Calculated properties

Ba-doped m-ZrO2 (P21/c), 3.12 cat% Ba, with 1.56% compensating O vacancies, -1% biaxial strain relative to the polar phase's (001) plane, lowest-energy orientation for this phase, one Zr31BaO63 SQS cell by r2SCAN meta-GGA (remark: not checked against measurements) → ΔE relative to the polar Pca2_1 film -27.2 meV per formula unit
Y-doped m-Hf0.5Zr0.5O2 (P21/c), 6.25 cat% Y, with 1.56% compensating O vacancies, -3% biaxial strain relative to the polar phase's (001) plane, lowest-energy orientation for this phase, one Hf15Zr15Y2O63 SQS cell by DFT-LDA (remark: not checked against measurements) → ΔE relative to the polar Pca2_1 film -12.5 meV per formula unit
ZrO2, o-phase, Pbca, antipolar, on a (111) polar-phase template at -3% epitaxial strain, each phase in its own minimum-energy orientation by HSE06 on r2SCAN+rVV10 geometries (remark: not checked against measurements) → ΔE relative to the polar Pca2_1 film -17.7 meV per formula unit
antipolar orthorhombic Pbca HfO2 with an uncompensated oxygen-vacancy concentration of 1.56% of O sites, Hf32O63 supercell in its lowest-energy orientation, clamped to the 0% biaxially strained (111) plane of the polar phase by r2SCAN meta-GGA (remark: not checked against measurements) → ΔE relative to the polar Pca2_1 film -15.8 meV per formula unit
Pca2₁ Hf0.5Zr0.5O2 with 6.25% Ga on cation sites, compensated by vacancies on 1.56% of O sites, -1% biaxial strain relative to the polar phase's (111) plane, lowest-energy orientation for this phase, one Hf15Zr15Ga2O63 SQS cell by DFT-LDA (remark: not checked against measurements) → ΔE relative to the polar Pca2_1 film 0.0 meV per formula unit
Si-doped antipolar orthorhombic Pbca Hf0.5Zr0.5O2 with 6.25% of the cation sites occupied by Si, -2% biaxial strain relative to the polar phase's (111) plane, lowest-energy orientation for this phase, one Hf15Zr15Si2O64 SQS cell by HSE06 on r2SCAN+rVV10 geometries (remark: not checked against measurements) → ΔE relative to the polar Pca2_1 film 16.0 meV per formula unit
Ca-doped m-Hf0.5Zr0.5O2 (P21/c), 3.12 cat% Ca, with 1.56% compensating O vacancies, +1% biaxial strain relative to the polar phase's (111) plane, lowest-energy orientation for this phase, one Zr16Hf15CaO63 SQS cell by r2SCAN+rVV10 (remark: not checked against measurements) → ΔE relative to the polar Pca2_1 film 28.7 meV per formula unit
Ce-doped t-ZrO2 (P42/nmc, 6.25% Ce on cation sites), +1% biaxial strain relative to the polar phase's (001) plane, lowest-energy orientation for this phase, one Zr30Ce2O64 SQS cell by DFT-LDA (remark: the same calculation in r2SCAN+rVV10 missed its lab check) → ΔE relative to the polar Pca2_1 film 20.8 meV per formula unit
Pca2₁ ZrO2 with 6.25% Gd on cation sites, compensated by vacancies on 1.56% of O sites, -3% biaxial strain relative to the polar phase's (001) plane, lowest-energy orientation for this phase, one Zr30Gd2O63 SQS cell by HSE06 on r2SCAN+rVV10 geometries (remark: not checked against measurements) → ΔE relative to the polar Pca2_1 film -53.2 meV per formula unit
polar o-phase of HfO2 (Pca2₁), on a (101) polar-phase template at +2% epitaxial strain, each phase in its own minimum-energy orientation by r2SCAN meta-GGA (remark: not checked against measurements) → ΔE relative to the polar Pca2_1 film 0.0 meV per formula unit
Ge-doped t-Hf0.5Zr0.5O2 (P42/nmc, 6.25% Ge on cation sites), -1% biaxial strain relative to the polar phase's (111) plane, lowest-energy orientation for this phase, one Hf15Zr15Ge2O64 SQS cell by HSE06 on r2SCAN+rVV10 geometries (remark: the same calculation in r2SCAN+rVV10 missed its lab check; the tetragonal cell is distorted, and is tetragonal only on average) → ΔE relative to the polar Pca2_1 film -18.1 meV per formula unit
Pca2₁ ZrO2 with 6.25% Y on cation sites, compensated by vacancies on 1.56% of O sites, -2% biaxial strain relative to the polar phase's (001) plane, lowest-energy orientation for this phase, one Zr30Y2O63 SQS cell by HSE06 on r2SCAN+rVV10 geometries (remark: not checked against measurements) → ΔE relative to the polar Pca2_1 film -21.3 meV per formula unit
polar o-ZrO2 with 6.25% of the cations replaced by Ge, -2% biaxial strain relative to the polar phase's (001) plane, lowest-energy orientation for this phase, one Zr30Ge2O64 SQS cell by r2SCAN+rVV10 (remark: not checked against measurements) → ΔE relative to the polar Pca2_1 film -9.0 meV per formula unit
antipolar orthorhombic (Pbca) HfO2 with Ce on 6.25% of the cation sites, clamped to the polar phase's (111) plane at 0% biaxial strain, in its own lowest orientation, one quasi-random Hf30Ce2O64 cell by r2SCAN+rVV10 (remark: not checked against measurements) → ΔE relative to the polar Pca2_1 film -14.3 meV per formula unit
Pbcn-phase HfO2 with Ti substituting 6.25% of the cations, +1% biaxial strain relative to the polar phase's (111) plane, lowest-energy orientation for this phase, one Hf30Ti2O64 SQS cell by HSE06 on r2SCAN+rVV10 geometries (remark: not checked against measurements) → ΔE relative to the polar Pca2_1 film 11.0 meV per formula unit
Si-doped antipolar orthorhombic Pbca HfO2 with 6.25% of the cation sites occupied by Si, 0% biaxial strain relative to the polar phase's (111) plane, lowest-energy orientation for this phase, one Hf30Si2O64 SQS cell by DFT-LDA (remark: not checked against measurements) → ΔE relative to the polar Pca2_1 film 11.7 meV per formula unit
antipolar orthorhombic (Pbca) HfO2 with Ba on 3.12% of the cation sites and compensating vacancies on 1.56% of the O sites, clamped to the polar phase's (111) plane at -3% biaxial strain, in its own lowest orientation, one quasi-random Hf31BaO63 cell by r2SCAN meta-GGA (remark: not checked against measurements) → ΔE relative to the polar Pca2_1 film -36.6 meV per formula unit
antipolar orthorhombic Pbca Hf0.5Zr0.5O2 with a magnesium cation fraction of 3.12% and a compensating oxygen-vacancy concentration of 1.56% of O sites, 0% biaxial strain relative to the polar phase's (001) plane, lowest-energy orientation for this phase, one Zr16Hf15MgO63 SQS cell by HSE06 on r2SCAN+rVV10 geometries (remark: not checked against measurements) → ΔE relative to the polar Pca2_1 film -6.8 meV per formula unit
monoclinic (P21/c) HfO2 with Sr on 3.12% of the cation sites and compensating vacancies on 1.56% of the O sites, clamped to the polar phase's (001) plane at -1% biaxial strain, in its own lowest orientation, one quasi-random Hf31SrO63 cell by HSE06 on r2SCAN+rVV10 geometries (remark: not checked against measurements) → ΔE relative to the polar Pca2_1 film -42.2 meV per formula unit
polar orthorhombic (Pca21) ZrO2 with Al on 6.25% of the cation sites and compensating vacancies on 1.56% of the O sites, clamped to the polar phase's (111) plane at +1% biaxial strain, in its own lowest orientation, one quasi-random Zr30Al2O63 cell by DFT-LDA (remark: not checked against measurements) → ΔE relative to the polar Pca2_1 film 0.0 meV per formula unit
tetragonal (P42/nmc) ZrO2 with Mg on 3.12% of the cation sites and compensating vacancies on 1.56% of the O sites, clamped to the polar phase's (111) plane at +1% biaxial strain, in its own lowest orientation, one quasi-random Zr31MgO63 cell by DFT-LDA (remark: the same calculation in r2SCAN+rVV10 missed its lab check) → ΔE relative to the polar Pca2_1 film 1.1 meV per formula unit
antipolar orthorhombic Pbca HfO2 with a calcium cation fraction of 3.12% and a compensating oxygen-vacancy concentration of 1.56% of O sites, 0% biaxial strain relative to the polar phase's (111) plane, lowest-energy orientation for this phase, one Hf31CaO63 SQS cell by r2SCAN+rVV10 (remark: not checked against measurements) → ΔE relative to the polar Pca2_1 film -16.8 meV per formula unit
tetragonal Hf0.5Zr0.5O2 (P42/nmc), 0% biaxial strain relative to the polar phase's (001) plane, lowest-energy orientation for this phase, one Hf16Zr16O64 SQS cell by DFT (PBEsol) (remark: the same calculation in r2SCAN+rVV10 missed its lab check) → ΔE relative to the polar Pca2_1 film 56.3 meV per formula unit
tetragonal (P42/nmc) HfO2 with Al on 6.25% of the cation sites and compensating vacancies on 1.56% of the O sites, clamped to the polar phase's (111) plane at +2% biaxial strain, in its own lowest orientation, one quasi-random Hf30Al2O63 cell by r2SCAN+rVV10 (remark: this method missed its lab check; the tetragonal cell is distorted, and is tetragonal only on average) → ΔE relative to the polar Pca2_1 film 25.4 meV per formula unit
Ti-doped antipolar orthorhombic Pbca ZrO2 with 6.25% of the cation sites occupied by Ti, 0% biaxial strain relative to the polar phase's (001) plane, lowest-energy orientation for this phase, one Zr30Ti2O64 SQS cell by DFT (PBEsol) (remark: not checked against measurements) → ΔE relative to the polar Pca2_1 film -7.1 meV per formula unit
t-phase Hf0.5Zr0.5O2 (P42/nmc) with 6.25% Sc (cation-site basis) and 1.56% compensating O vacancies (O-site basis), +1% biaxial strain relative to the polar phase's (111) plane, lowest-energy orientation for this phase, one Hf15Zr15Sc2O63 SQS cell by r2SCAN meta-GGA (remark: the same calculation in r2SCAN+rVV10 missed its lab check) → ΔE relative to the polar Pca2_1 film 34.3 meV per formula unit
antipolar orthorhombic Pbca ZrO2 with a calcium cation fraction of 3.12% and a compensating oxygen-vacancy concentration of 1.56% of O sites, +3% biaxial strain relative to the polar phase's (001) plane, lowest-energy orientation for this phase, one Zr31CaO63 SQS cell by DFT (PBEsol) (remark: not checked against measurements) → ΔE relative to the polar Pca2_1 film -26.2 meV per formula unit
P21/c ZrO2 with 6.25% of the cations replaced by Y and 6.25% by Ta, 0% biaxial strain relative to the polar phase's (001) plane, lowest-energy orientation for this phase, one Zr28Y2Ta2O64 SQS cell by DFT-LDA (remark: not checked against measurements) → ΔE relative to the polar Pca2_1 film -29.9 meV per formula unit
polar orthorhombic (Pca21) HfO2 with uncompensated vacancies on 3.12% of the O sites, clamped to the polar phase's (111) plane at -2% biaxial strain, in its own lowest orientation, Hf32O62 cell by r2SCAN+rVV10 (remark: not checked against measurements) → ΔE relative to the polar Pca2_1 film -0.3 meV per formula unit
t-phase HfO2 (P42/nmc) with 3.12% Mg (cation-site basis) and 1.56% compensating O vacancies (O-site basis), +2% biaxial strain relative to the polar phase's (111) plane, lowest-energy orientation for this phase, one Hf31MgO63 SQS cell by HSE06 on r2SCAN+rVV10 geometries (remark: the same calculation in r2SCAN+rVV10 missed its lab check; the tetragonal cell is distorted, and is tetragonal only on average) → ΔE relative to the polar Pca2_1 film 27.1 meV per formula unit
t-phase Hf0.5Zr0.5O2 (P42/nmc) with 6.25% Gd (cation-site basis) and 1.56% compensating O vacancies (O-site basis), -3% biaxial strain relative to the polar phase's (001) plane, lowest-energy orientation for this phase, one Hf15Zr15Gd2O63 SQS cell by HSE06 on r2SCAN+rVV10 geometries (remark: the same calculation in r2SCAN+rVV10 missed its lab check) → ΔE relative to the polar Pca2_1 film -14.9 meV per formula unit
antipolar orthorhombic Pbca ZrO2 with a scandium cation fraction of 6.25% and a compensating oxygen-vacancy concentration of 1.56% of O sites, -3% biaxial strain relative to the polar phase's (001) plane, lowest-energy orientation for this phase, one Zr30Sc2O63 SQS cell by r2SCAN+rVV10 (remark: not checked against measurements) → ΔE relative to the polar Pca2_1 film -83.2 meV per formula unit